Calculations on the etch step (*O)Si(CH3)3 + HF(g) + HF(g) → (*O)SiF(CH3)2 + CH4(g) + HF(g) (HF replacing CH3, with a second HF as the proton's relay) on α-cristobalite SiO2(101) with 2.4 -OSi(CH3)3 nm⁻² and 2.4 OH nm⁻² (1.63 nm² surface cell) with ωB97M-V//r²SCAN+rVV10 (remark: not checked against measurements) yield a co-adsorption energy of both molecules before reaction (negative if bound) of -1.31 eV, a reaction energy from the separated reactants to the separated products of -1.70 eV, an energy of reaction at the most favorable site found, from isolated reactants to desorbed products of -1.92 eV and an energy change from the separated reactants to the products as adsorbed, desorption not included of -2.17 eV.